Computed values

compound & symmetry & case & theory & remark & result \\
\hline
the gas-phase reaction NH2CH2CH2NH2 → CH2CH2NH2 + NH2 & - & - & RPBE//PBE0-D3(BJ) & not checked against measurements & molar enthalpy of reaction at 298 K 316.7 kJ mol⁻¹ \\
gas-phase bond fission of AlH$_2$Cl yielding AlH$_2$ + Cl & - & - & r2SCAN-D4//ωB97X-D3(BJ) & not checked against measurements & bond dissociation energy (BDE) at 0 K 5.05 eV \\
3C-silicon carbide & F-43m, no. 216 & H-H pair (H$_\text{i}$–H$_\text{i}$), minimum-energy configuration at every charge state & r2SCAN meta-GGA & not checked against measurements & lowest principal elastic dipole moment at charge 0 (positive sign: defect expands the lattice) 7.8 eV; middle principal value of the elastic dipole tensor P$_{ij}$ at q = 0 (positive = expands the crystal) 7.8 eV; highest principal component of the elastic dipole tensor, P$_{max}$ (charge state 0, positive for expansion of the host) 20.4 eV \\
step in which adsorbed CH$_2$CCCHCHC and adsorbed O react to give adsorbed CHCCCHCHC and adsorbed OH on Ir(211) & - & - & optB88-vdW//rev-vdW-DF2 & the same calculation in rev-vdW-DF2 missed its lab check & reaction barrier referenced to the separately adsorbed reactants 1.78 eV \\
uncovered (0001) face of cobalt & - & surface Co atom (bonded to 9 Co, and to C and S of the adsorbate; 0.3 Å above the adsorbate-free surface's top heavy atom) beside reacted thiophene (rearranged), adsorbate coverage of 1.19 per nm² & PBEsol ΔSCF on r2SCAN+rVV10 geometries & its lab check passed, but had no case like this; other products may be lower; about the mean of a spin-split line & binding energy offset of the cobalt 2p3/2 photoemission peak from the substrate's own peak 0.03 eV \\
β-gallium oxide & - & Rh at the Ga position (RhGa), at the 4i position with 6 O nearest neighbours at 2.00 Å on average & HSE06 hybrid DFT & - & nearest-neighbour distance d$_{NN}$ of Rh (neighbour: O), charge +2 1.90 Å; distance of the Rh atom from the lattice site, charge +2 0.05 Å; nearest-neighbour distance d$_{NN}$ of Rh (neighbour: O), charge +1 1.93 Å; distance of the Rh atom from the lattice site, charge +1 0.07 Å; nearest-neighbour distance d$_{NN}$ of Rh (neighbour: O), charge 0 2.01 Å; distance of the Rh atom from the lattice site, charge 0 0.09 Å \\
regular Al-Sn bond near the interface of amorphous Al2O3 on SnO(001) & - & 0.7 Å into the SnO from interface 1, total charge 0, reaction: Al-Sn + H2 → Al-H + H-Sn & HSE06+D3(BJ) + transition-state theory with a kT/h prefactor & one path at one site in one model; not checked against measurements & zero-point-corrected log10 of the reverse reaction rate in s⁻¹ at 125 °C 9.7; zero-point-corrected log10 of the reverse reaction rate in s⁻¹ at 400 °C 11.2 \\
(2 × 2) reconstruction of H-covered GaP(001) & - & reaction GaCl(g) → GaCl* (adsorption of a growth species), one H on each dimer, 1.18 nm² cell & r2SCAN+rVV10 & its k-points omit Γ, so the gap may be too wide & highest occupied level of the slab (before adsorption, relative to vacuum) -5.05 eV; lowest unoccupied level of the slab (before adsorption, relative to vacuum) -3.16 eV; highest occupied level of the slab (with the molecule adsorbed, relative to vacuum) -5.16 eV; lowest unoccupied level of the slab (with the molecule adsorbed, relative to vacuum) -3.30 eV \\
gas-phase protolysis MoCp(CO)2(NO) + HCOOH → Mo(HCOO)(CO)2(NO) + CpH & - & - & CCSD(T)//ωB97X-D3(BJ) & the same calculation in ωB97M-V missed its lab check on transition metals' reaction enthalpies & enthalpy change from reactants to products at 298 K 100.8 kJ mol⁻¹ \\
[Cu(CHN$_4$)(H$_2$O)$_4$]+ (solvent: water) & - & square pyramidal, doublet, ligand bound by 1 ring N; ligand, in any protonation state: tetrazolate & ωB97M-V/SMD//B3LYP-D4 with no outer waters & - & HOMO energy -10.539 eV; LUMO energy (may be a diffuse state) -1.044 eV; implicit solvation energy -368.2 kJ mol⁻¹; μ about the COM 15.10 D \\
Zr$_3$Au$_2$Al & Fd-3m, no. 227 & DFT-r2SCAN optimised crystal structure & HSE06 + Boltzmann transport with a constant mean free path & the same calculation in r2SCAN missed its lab check & low-field Hall coefficient R$_0$ at T = 295 K 8.58 ×10⁻¹⁰ m³/C \\
methylated amorphous SiO$_2$ with 2.8 × 10¹⁴ Si-CH$_3$/cm² and 1.4 × 10¹⁴ OH/cm² (SiOCH model) & - & reaction AsH3 → AsH2* + H* (with the H going to the surface's O, opening one of the surface's Si-O bonds), 1.45 nm² supercell, gas pressure 10 Pa & transition-state theory on rev-vdW-DF2//r2SCAN+rVV10 & this method missed its lab check on sticking probabilities; a lower path may exist; one patch of a glass that a learned potential made; the slab may have a lower form; with estimated vibrations & log10[k(250 °C)/s⁻¹] for the adsorbed precursor state reacting -14.0 \\
antimony-doped SiGe (F-43m) with a dopant concentration of 8.7×10²⁰ atoms/cm³ (3.7% of the silicon replaced) & - & ordered alloy supercell, periodic charge-neutral doping, pristine r2SCAN lattice constants, SOC not included & TASK on r2SCAN geometries & not checked against measurements & penetration of the Fermi level into the rigid conduction band of the undoped host filled with as many electrons 0.265 eV; electronic density of states at E$_F$ from the undoped band structure, rigidly filled with the same number of conduction electrons 5e+21 per eV per cm³ \\
a 5-atom Cu cluster on β-Si3N4(0001) with 6.0 Si-H and 6.0 NH per nm² & - & lowest form found, unreacted with the surface & r2SCAN+rVV10 & this method missed its lab check; rests on an intact structure that is metastable against reacting with the surface & binding energy per atom relative to isolated adatoms (positive = bound) 1.37 eV; energy cost of splitting off one atom as an isolated adatom 1.77 eV; ΔE per atom relative to bulk metal 1.87 eV; cohesive energy per atom of the adsorbed cluster, including its bonding to the surface, vs. free atoms (positive = bound) 2.26 eV; energy to split into supported clusters of 3 and 2 atoms 1.63 eV \\
CuAl & C2/m, no. 12 & Al antisite on the Cu site (AlCu), site symmetry m, multiplicity 4, lowest of such forms found, monoclinic angle β = 125° & RPBE + dilute-defect thermodynamics with r2SCAN vibrations & not checked against measurements & log10 of the equilibrium defect concentration per lattice site at 400 °C in the stoichiometric crystal -4.1; log₁₀ of the thermal-equilibrium defect concentration per lattice site at 400 °C for an 0.2 at.% Al excess -3.4; log₁₀ of the thermal-equilibrium defect concentration per lattice site at 400 °C for an 0.2 at.% Cu excess -4.6 \\
SiBr$_4$ + HCOOH → SiBr$_3$OCHO + HBr (gas-phase protonolysis) & - & - & transition-state theory with Eckart tunneling on PBE0-D3(BJ)//ωB97X-D3(BJ) & the same calculation in ωB97M-V missed its lab check on rates; part of the path wasn't followed, so the barrier may be higher & log₁₀ of the rate coefficient in cm³ molecule⁻¹ s⁻¹ at 100 °C in the high-pressure limit -24.6; log₁₀ of the rate coefficient in cm³ molecule⁻¹ s⁻¹ at 200 °C in the high-pressure limit -22.5; log₁₀ of the rate coefficient in cm³ molecule⁻¹ s⁻¹ at 300 °C in the high-pressure limit -21.1; log₁₀ of the rate coefficient in cm³ molecule⁻¹ s⁻¹ at 400 °C in the high-pressure limit -20.1 \\